Simulation summary

We ran PBEsol ΔSCF on r2SCAN+rVV10 geometries on a surface Mo atom (bonded to 10 Mo, and to Si of the adsorbate; level with the adsorbate-free surface's top heavy atom) beside reacted SiMeCl3 (split into CH3Si (on Mo) and 3 × Cl (on Mo)) on Mo(110) (clean surface) (surface concentration Γ = 0.89 nm⁻²) (remark: its lab check passed, but had no case like this; other products may be lower) and found that its Mo 3d5/2 binding energy (referenced to the Fermi level, calibrated to one measured line) is 227.59 eV and its Mo 3d5/2 BE shift from the substrate signal is -0.30 eV.

We ran HSE06 on Nb on Hf's site next to interstitial N in monoclinic HfO2 (space group P21/c) (charge -1, spin 1/2, about C1 symmetry) (remark: this charge is never the stable one) and found that its total spin-up minus spin-down population of the Hf atoms is 0.03 electrons, its total spin-up minus spin-down population of the N atoms is 0.02 electrons, its total spin-up minus spin-down population of the Nb atoms is 0.80 electrons and its total spin-up minus spin-down population of the O atoms is 0.15 electrons.

We ran PBEsol on an isolated 0.2 nm thick (111) slab of nickel (Ni) (space group #225) (1-atomic-layer slab, [1-21] transport direction, 300 K) (remark: not checked against measurements) and found that its ballistic conductance per unit width is 7.11 G₀/nm, its specific ballistic conductance Gb/A is 2.76 ×10¹⁵ S/m², its area-normalized ballistic conductance relative to bulk is 1.45, its fraction of bulk conductivity at the same constant scattering time is 2.02 and its G↑/(G↑ + G↓) in the ballistic limit (↑ = majority spin) is 22 %.

When substitutional palladium on the magnesium site in rock-salt magnesium oxide (total magnetization (μB): 1 for q = -1, 0 for q = -2) is calculated with HISS (remark: such barriers missed their lab check, and real ones can be far lower), the electron capture barrier Eb (classical, CCD, initial charge state q = -1) is 0.02 eV and the Marcus barrier for conduction-band electron capture by the -1 charge state is 0.02 eV.

When non-polar orthorhombic (Pbcn) HfO2 with Ce on 12.5% of the cation sites (clamped to the polar phase's (111) plane at +2% biaxial strain, in its own lowest orientation, one quasi-random Hf28Ce4O64 cell) is calculated with r2SCAN+rVV10, the Bader charge of Ce (average) is 2.43 e, the Bader charge of Hf (average) is 2.74 e and the Bader charge of O (average) is -1.35 e.

When gaseous BEt2Cl (name: chlorodiethylborane) is calculated with G0W0@ωB97X-D3(BJ)//ωB97X-D3(BJ) (remark: not checked against measurements), the negative of the energy of occupied level 12 relative to vacuum, counted from the highest, degenerate levels grouped is 20.7 eV, the negative of the energy of occupied level 13 relative to vacuum, counted from the highest, degenerate levels grouped is 24.2 eV and the negative of the energy of occupied level 14 relative to vacuum, counted from the highest, degenerate levels grouped is 25.4 eV.

When an O atom (bonded to 2 In and 2 Zn at 1.88 to 2.43 Å) in amorphous InGaZnO4 (cooled at 3 K/ps) (defect-free, quenched sample 6) is calculated with r2SCAN with semicore states (remark: such values missed their lab check; a learned potential made the glass), the ¹⁷O QCC (C_Q) is 4.18 MHz.

We ran DD-PBE0 on HSE06 geometries on a pair made of substitutional calcium on the zirconium site and substitutional fluorine on the oxygen site in monoclinic zirconium dioxide (q = 0, S = 1/2, 3-fold coordinated O site with a mean Zr–O distance of 2.09 Å, approximate C1 symmetry) (remark: this charge is never the stable one) and found that its total spin-up minus spin-down population of the Ca atoms is 0.01 electrons, its total spin-up minus spin-down population of the F atoms is 0.00 electrons, its total spin-up minus spin-down population of the O atoms is 1.01 electrons and its total spin-up minus spin-down population of the Zr atoms is -0.03 electrons.